Simulation summary

rev-vdW-DF2//r²SCAN+rVV10 run on fluorinated hexagonal wurtzite (P6_3mc) ZnO(10-10) with 11.9 F/nm², reaction Zn* + F* + CF3COOH(g) → Zn(CF3COO)* + HF(g) at a top Zn atom (originally bonded to 4 F and 1 O), surface unit cell of 1.34 nm² (remark: not checked against measurements; the surface is metastable, as it has a lower form) finished: reaction energy of the ligand's uptake = -0.12 eV
RPBE//r²SCAN+rVV10 run on MgF2(110), reaction Mg* + DME(g) → Mg(DME)* (DME = 1,2-dimethoxyethane) at a top Mg atom (originally bonded to 5 F), 1.58 nm² cell (remark: not checked against measurements) finished: reaction energy of the ligand's uptake = -0.49 eV
HSE06-D3(BJ)//r²SCAN+rVV10 run on fivefold-coordinated site on the α-AlF3 (01-12) surface, reaction Al* + F* + CH3SH(g) → Al(SCH3)* + HF(g) at a top Al atom (originally bonded to 5 F), surface unit cell of 1.92 nm² (remark: not checked against measurements) finished: reaction energy of the ligand's uptake = 0.61 eV
r²SCAN+rVV10 run on fluorinated β-Ga2O3(010), with 11.6 F per nm², reaction Ga(py)* + pyridine(g) → Ga(py)2* (py = pyridine) at a top Ga atom (originally bonded to 3 F and 2 O), 1.37 nm² cell (remark: not checked against measurements; a state may be metastable; crowded by its periodic images; the surface is metastable, as it has a lower form) finished: reaction energy of the ligand's uptake = -0.10 eV
ωB97M-V//r²SCAN+rVV10 run on (10-14) surface of CoCl2, reaction CoI* + Cl* + HI(g) → CoI2* + HCl(g) at a top Co atom (originally bonded to 5 Cl), surface unit cell of 1.49 nm² (remark: not checked against measurements) finished: reaction energy of the ligand's uptake = -0.09 eV
ωB97M-V//r²SCAN+rVV10 run on (001) surface of SnF4, reaction Sn* + NH3(g) → Sn(NH3)* at a top Sn atom (originally bonded to 6 F), surface unit cell of 1.65 nm² (remark: not checked against measurements) finished: reaction energy of the ligand's uptake = -1.43 eV
ωB97M-V//r²SCAN+rVV10 run on fluorine-terminated m-ZrO2(-111) with a F surface density of 18.0 nm⁻², reaction ZrI2* + F* + HI(g) → ZrI3* + HF(g) at a top Zr atom (originally bonded to already come out onto the surface, 6.4 Å from its site, and has 6 F), reconstructed surface, 1.33 nm² cell (remark: not checked against measurements; a state may be metastable; the surface has many rebuilt forms, and lower ones may exist; the surface is metastable, as it has a lower form) finished: reaction energy of the ligand's uptake = 0.40 eV
r²SCAN+rVV10 run on (0001) surface of LaF3, reaction La* + F* + HCl(g) → LaCl* + HF(g) at a top La atom (originally bonded to 9 F), surface unit cell of 1.33 nm² (remark: not checked against measurements) finished: reaction energy of the ligand's uptake = -0.15 eV